{"compound": "Hf2ZrO6", "space_group": "P-3m1", "method": "DFT (PBEsol)", "theoretical band gap [eV]": 3.52}
{"compound": "rock-salt TiN", "space_group": "Fm-3m", "system": "-1.5% uniaxial strain along [001]", "method": "DFT (PBEsol)", "density [g/cm³]": 5.589, "mean distance to the nearest neighbour [Å]": 2.070, "shortest distance from Ti to its first shell of neighbours [Å]": 2.070, "longest distance from Ti to its first shell of neighbours [Å]": 2.107, "mean transverse strain [%]": 0.239, "measured": "unstrained TiN (Fm-3m): density = 5.43 g/cm³ (theoretical (fully dense) value)"}
{"compound": "Ge2InSbTe5", "space_group": "Cm", "method": "DFT (PBEsol)", "mean distance from the In site to its 6 nearest neighbours [Å]": 2.995}
{"compound": "ScB2As3", "space_group": "P-6m2", "method": "optB88-vdW", "density of states within about 0.4 eV of the Fermi level [states/eV per atom]": 0.463}
{"compound": "Ti2W5", "space_group": "Fmmm", "method": "EAM (force field)", "shear modulus (Hill average) [GPa]": 106.2, "Young's modulus (Hill average) [GPa]": 274.7}
{"compound": "Ba2H3NSe6", "space_group": "P-62m", "method": "PBE+D3", "volume [Å³ per atom]": 24.1}
{"compound": "CrTaSe4", "system": "sheet", "method": "DFT (PBE)", "density of states within about 0.2 eV of the Fermi level [states/eV per atom]": 0.364, "spin polarisation near the Fermi level [%]": 10.36, "largest spin moment on one atom [μB]": 2.394}
{"compound": "ZrHfN2", "space_group": "P4/mmm", "method": "DFT (PBE)", "elastic constant C13 [GPa]": 112.9, "elastic constant C33 [GPa]": 562.0, "elastic constant C44 [GPa]": 117.4, "Poisson's ratio (Hill average)": 0.253, "longitudinal speed of sound in a polycrystal [km/s]": 6.687, "transverse speed of sound in a polycrystal [km/s]": 3.843}
{"compound": "FeCo3", "space_group": "P4/mmm", "system": "-1% biaxial strain in the (100) plane", "method": "DFT (PBE)", "volume [Å³ per atom]": 11.1}
{"compound": "Na", "space_group": "Im-3m", "method": "optB86b-vdW", "density of states within about 0.2 eV of the Fermi level [states/eV per atom]": 0.458, "mean Fermi velocity [10⁵ m/s]": 10.71, "shear modulus (Hill average) [GPa]": 2.69, "Young's modulus (Hill average) [GPa]": 7.22, "elastic constant C11 [GPa]": 8.52, "elastic constant C12 [GPa]": 7.18, "measured": "shear modulus = 2.53 GPa, Young's modulus = 6.8 GPa (bcc, 298 K), C11 = 7.3 GPa (cubic, single crystal, 298 K, adiabatic), C12 = 6.2 GPa (bcc, 298 K)"}
{"compound": "B19 WIr", "space_group": "Pmma", "method": "DFT-LDA", "remark": "doubtful: the k-mesh, or the interpolation on it, may be too coarse", "density of states within about 0.2 eV of the Fermi level [states/eV per atom]": 0.587, "mean Fermi velocity [10⁵ m/s]": 5.763}
{"compound": "Mn3Fe3Ga2C2", "space_group": "P-4m2", "method": "MACE-MPA-0 (machine-learned potential)", "lowest optical phonon at the zone centre (negative if imaginary) [cm⁻¹]": 98.23}
{"compound": "SrCa", "space_group": "Pmma", "method": "DFT (r2SCAN)", "density of states within about 0.2 eV of the Fermi level [states/eV per atom]": 1.170, "mean Fermi velocity [10⁵ m/s]": 2.871, "shear modulus (Hill average) [GPa]": 7.10, "Young's modulus (Hill average) [GPa]": 18.27, "Poisson's ratio (Hill average)": 0.286, "longitudinal speed of sound in a polycrystal [km/s]": 3.338}
{"compound": "Ti3MoN2", "space_group": "Imm2", "system": "-2% biaxial strain in the (100) plane", "method": "MACE-MPA-0 (machine-learned potential)", "energy relative to the unstrained cell [meV/atom]": 9.675, "mean in-plane stress, positive in tension [GPa]": -6.443}
{"compound": "ZrSi5C5Sn", "space_group": "P3m1", "method": "MACE-MPA-0 (machine-learned potential)", "elastic constant C11 [GPa]": 265.8, "elastic constant C12 [GPa]": 89.10, "elastic constant C13 [GPa]": 55.26, "elastic constant C33 [GPa]": 315.2, "elastic constant C44 [GPa]": -73.34}
{"compound": "HfC", "space_group": "P6_3mc", "method": "DFT (PBEsol)", "density [g/cm³]": 11.14, "mean distance to the nearest neighbour [Å]": 2.174, "lattice constant a [Å]": 3.769, "lattice constant c [Å]": 9.233, "mean distance from the Hf site to its 4 nearest neighbours [Å]": 2.201, "measured": "HfC (cubic, Fm-3m): density = 12.7 g/cm³"}
{"compound": "CoCu", "space_group": "R-3m", "method": "PW91", "net magnetic moment [μB per atom]": 0.77}
{"compound": "Sc2BiAlO6", "space_group": "R3", "system": "uniaxial strain ∥ [0001]: +2%", "method": "WC", "volume [Å³ per atom]": 12.0}
{"compound": "InGaO3", "space_group": "R32", "system": "+3% biaxial strain in the (10-10) plane, other dimensions held", "method": "HSE06@PBE", "theoretical band gap [eV]": 2.68, "measured": "unstrained InGaO3 (β-Ga2O3 type, C2/m): band gap = 3.3 eV (approximate)"}
{"compound": "Mo4S4SeTe3", "space_group": "Pm", "system": "biaxial ε_∥ = +1%, (001) plane", "method": "PBE+D3(BJ)", "hole mass (harmonic mean over directions) [m_e]": 1.084, "energy relative to the unstrained cell [meV/atom]": 2.441, "mean in-plane stress, positive in tension [GPa]": 2.016}
{"compound": "Ru3Al4", "space_group": "Cm", "system": "at the lattice parameters of Co3Al4", "method": "WC", "density of states within about 0.2 eV of the Fermi level [states/eV per atom]": 0.498}
{"compound": "NaLiTa2O6", "space_group": "R3", "method": "DFT (PBEsol)", "remark": "doubtful", "hole mass (harmonic mean over directions) [m_e]": 2.633}
{"compound": "Tl2BiSbTe4", "space_group": "C2/m", "method": "PET-OMat-S (machine-learned potential)", "volume [Å³ per atom]": 35.9}
{"compound": "BaCaRe2H18", "space_group": "P-3m1", "method": "DFT (PBE)", "lattice constant a [Å]": 5.046, "lattice constant c [Å]": 9.273, "density [g/cm³]": 4.613, "mean distance to the nearest neighbour [Å]": 1.780, "shortest distance from H to its first shell of neighbours [Å]": 1.674, "longest distance from H to its first shell of neighbours [Å]": 2.063}